formula; system; theory; remark; result
loss of H⁺ and H2O from [Zn(NH3)2(H2O)4]²⁺ to give [Zn(NH3)2(OH)(H2O)2]⁺ in aqueous solution; -; r²SCAN-D4/SMD//B3LYP-D4 with no outer waters and a literature proton hydration energy; "the same calculation in ωB97M-V/SMD missed its lab check; the method's mean absolute error on like measurements is 4.0 log units"; pKa at 25 °C 7.2
acid dissociation [Co(H3SiO4)(H2O)5]⁺ ⇌ [Co(H3SiO4)(OH)(H2O)4] + H⁺ in water; ligand, in any protonation state: silicate; ωB97M-V/SMD//B3LYP-D4 with no outer waters and a literature proton hydration energy; "this method missed its lab check; the method's mean absolute error on like measurements is 4.1 log units"; "pKa at 25 °C 8.8; standard Gibbs energy of reaction at 25 °C 50.2 kJ/mol"
the aqueous equilibrium HBr ⇌ Br⁻ + H⁺; -; DLPNO-CCSD(T)/CBS//B3LYP-D4 plus ωB97M-V/SMD solvation with no outer waters and a literature proton hydration energy; "the same calculation in ωB97M-V/SMD missed its lab check; the method's mean absolute error on like measurements is 3.2 log units"; pKa at 25 °C -3.2
[Ru(C2H3N3)(H2O)5]3+ = [Ru(C2H3N3)(OH)(H2O)4]2+ + H+ (aqueous); ligand, in any protonation state: 1,2,4-triazole; ωB97M-V/C-PCM//B3LYP-D4 with no outer waters and a literature proton hydration energy; the same calculation in ωB97M-V/SMD missed its lab check; pKa at 25 °C -12.9